First-principles data

compound	symmetry	method	remark	energy of mixing ΔE_mix (reference states: Pd₅SnTe₂ and Pd₅SnSe₂, both in space group I4/mmm) [meV per atom]
Pd5SnTeSe	Cmmm	MS-PBEl	doubtful: it includes the strain energy of another functional's geometry	-1.290